{"formula": "4H-silicon carbide", "case": "vacancy–nitrogen defect pair (V(Si)–N(C)), 4H polytype, charge -2, spin 1/2, on the hexagonal site of C and the quasi-cubic site of Si, about C1 symmetry, nucleus: C with 3 Si at 1.83 to 1.84 Å, with the most spin", "xc": "r2SCAN on HSE06 geometries", "remark": "in a test radical the isotropic part was over 25% off the all-electron value", "carbon-13 contact hyperfine coupling [MHz]": 160, "¹³C anisotropic hyperfine parameter b (A∥ = a + 2b) [MHz]": 59.3}
{"formula": "C", "sg": "Fd-3m", "case": "F on C's site, charge -2, spin 1/2, about Cs symmetry, nucleus: C with 3 C at 1.46 to 1.48 Å, with the most spin", "xc": "DFT-HSE06", "carbon-13 contact hyperfine coupling [MHz]": 169, "¹³C anisotropic hyperfine parameter b (A∥ = a + 2b) [MHz]": 69.0, "spin-up minus spin-down electron count in the atom's Voronoi cell [electrons]": 0.578, "net s-electron spin within the atom's projector augmented-wave sphere [electrons]": 0.035, "p-projected spin magnetization within the atom's PAW sphere [electrons]": 0.376}